Simulation summary

compound; space group; method; E_f [eV atom⁻¹]
IrBi2; P31m; DFT (r2SCAN); -0.01